Simulation summary

HfPd6Ag in P4/mmm, no. 123, substitutional Cu impurity at the Ag site, 1 of 4 replaced by PET-MAD-S 1.6 (machine-learned potential) → substitution energy -0.08 eV
Pb8Se3Te5 in P2/m, Bi substituting for Te (site 1 of 3), 1 in 10 by r2SCAN+rVV10 (remark: doubtful: it includes the strain energy of another functional's geometry) → substitution energy 1.71 eV
CaMgTi2O6 in R3, no. 146, substitutional Ag impurity at the Mg site, 1 of 4 replaced by HSE06 (remark: doubtful: it includes the strain energy of another functional's geometry) → substitution energy 6.80 eV
TiMnFe4 in F-43m, Sc substituting for Ti, 1 in 4 by r2SCAN (remark: doubtful) → substitution energy 0.71 eV
HfZr2CN2 in I4/mmm, no. 139, substitutional O impurity at the C site, 1 of 5 replaced by AM05 (remark: doubtful: it includes the strain energy of another functional's geometry) → substitution energy -3.10 eV
Cd4S3Te in R3m, no. 160, substitutional As impurity at the S site (site 2 of 3), 1 of 12 replaced by HSE06 (remark: doubtful: it includes the strain energy of another functional's geometry) → substitution energy 2.14 eV
MnFe5Co6 in C2/m, Ni substituting for Co (next to 6 Fe and 2 Mn), 1 in 12 by PBEsol → substitution energy 0.33 eV
Pt2CuAl in P4/mmm, no. 123, substitutional Rh impurity at the Pt site, 1 of 16 replaced by AM05 (remark: doubtful: it includes the strain energy of another functional's geometry) → substitution energy 0.41 eV
V3Cr2 in I4/mmm, no. 139, substitutional Fe impurity at the Cr site, 1 of 10 replaced by HSE06 (remark: doubtful: it includes the strain energy of another functional's geometry) → substitution energy -0.85 eV
Sn2GeSi3N8 in Cm, no. 8, substitutional C impurity at the N site (site 1 of 6), 1 of 16 replaced by r2SCAN → substitution energy 3.28 eV
SiC2N4 in Pn-3m, Li substituting for C, 1 in 16 by PET-OMat-S (machine-learned potential) → substitution energy 4.47 eV
stannite CZTS, substitutional Ti impurity at the Sn site, 1 of 5 replaced by LDA (remark: doubtful: it includes the strain energy of another functional's geometry) → substitution energy -2.36 eV
YV2Pd9 in P4/mmm, no. 123, substitutional In impurity at the Pd site (site 2 of 4), 1 of 18 replaced by PBEsol → substitution energy 0.02 eV
4H-ZnS in P63mc, Cr substituting for Zn (site 1 of 2), 1 in 16 by r2SCAN → substitution energy 1.07 eV
Sc3NO3 in P21/m, no. 11, substitutional Cl impurity at the O site (site 3 of 3), 1 of 12 replaced by r2SCAN+rVV10 → substitution energy 4.69 eV
Y5Ir3 in Cc, no. 9, substitutional Ca impurity at the Y site (5-fold site), 1 of 20 replaced by SOGGA11 (remark: doubtful: it includes the strain energy of another functional's geometry) → substitution energy 0.87 eV
LiH2OCl in Pmma, no. 51, substitutional F impurity at the O site, 1 of 8 replaced by SevenNet-l3i5 (machine-learned potential) (remark: doubtful: the cell's symmetry or starting geometry may have kept it from a lower structure) → substitution energy 1.56 eV
cubic niobium carbide, substitutional Cu impurity at the Nb site, 1 of 16 replaced by PBEsol → substitution energy 4.98 eV
bixbyite indium oxide, substitutional Ge impurity at the In site (site 1 of 2), 1 of 16 replaced by vdW-DF2 (remark: doubtful: it includes the strain energy of another functional's geometry) → substitution energy 0.90 eV
BaScO3 in Pm-3m, no. 221, substitutional Bi impurity at the Sc site, 1 of 8 replaced by HSE06 → substitution energy 2.61 eV
Nb3Al2C in P4132, no. 213, substitutional Ca impurity at the Nb site, 1 of 12 replaced by r2SCAN → substitution energy 2.71 eV
Sn3Ge8Si3 in Cm, no. 8, substitutional Ga impurity at the Ge site (site 5 of 8), 1 of 16 replaced by LDA (remark: doubtful: it includes the strain energy of another functional's geometry) → substitution energy -0.02 eV
Zr2RhPt3Si4 in P-4m2, no. 115, substitutional Sc impurity at the Zr site, 1 of 8 replaced by HSE06 (remark: doubtful: it includes the strain energy of another functional's geometry) → substitution energy -0.15 eV
Zr5AlPb2 in C2/c, no. 15, substitutional Ge impurity at the Al site, 1 of 4 replaced by PET-OMat-S (machine-learned potential) → substitution energy -1.00 eV